Computed values

Pb6SiO8 (F-43m, #216) by MACE-MPA-0+D3(BJ) (machine-learned potential) => enthalpy of formation -1.64 eV per atom
SrPt2ZnCd (I-4m2, #119) by optPBE-vdW => enthalpy of formation -0.64 eV per atom
LaRhSi2 (R-3m, #166) by DFT (PBEsol) => enthalpy of formation -0.97 eV per atom
Ir2CuZn5 (I4/mmm, #139) by DFT (LDA) => enthalpy of formation -0.20 eV per atom
GaB3N4 (P-43m, #215) by PBEsol+D4 => enthalpy of formation -0.90 eV per atom
Sn3O2I2 (C2/m, #12) by r²SCAN+rVV10 => enthalpy of formation -0.89 eV per atom
InAuSb2 (Pmm2, #25) by DFT (LDA) (remark: doubtful: the cells may differ in a second way, such as a distortion that only some of them made, so their differences needn't come from the stated change) => enthalpy of formation 0.08 eV per atom
B8 beryllium sulphide by optB86b-vdW => enthalpy of formation -0.75 eV per atom; vs lab value: BeS (F-43m): formation enthalpy = -55.8 kcal/mol (298 K)
CuAuSn (F-43m, #216) by RPA@r²SCAN => enthalpy of formation -0.03 eV per atom
NaMgAs (R-3m, #166) by r²SCAN+rVV10 (remark: doubtful: it includes the strain energy of another functional's geometry) => enthalpy of formation -0.77 eV per atom
InSn3 (I4/mmm, #139) by DFT (PBEsol) => enthalpy of formation -0.01 eV per atom
Li3F2Cl (P-3m1) by WC => enthalpy of formation -2.61 eV per atom
Zn2HgBiI3 (Pm) by r²SCAN+SOC => enthalpy of formation -0.42 eV per atom
K2NaBi (F-43m, #216) by DFT (LDA) => enthalpy of formation -0.49 eV per atom
Sn3SSe5 (P3m1, #156) by rev-vdW-DF2 (remark: doubtful: it includes the strain energy of another functional's geometry) => enthalpy of formation -0.31 eV per atom
Cd3HgS4 (Cmmm) by DFT (r2SCAN) => enthalpy of formation -0.57 eV per atom